Computed values

[PBEsol] MgZnSn2O6 (space group #146): m_e* = 0.24 m₀
[PBEsol] Na3Ag2AuCl6 (space group #12): m_e* = 0.55 m₀
[HSE06] Be2CuGaTe4 (space group I-42m): m_e* = 0.33 m₀
[r2SCAN] BaCuAgO2 (space group C2/c): m_e* = 1.38 m₀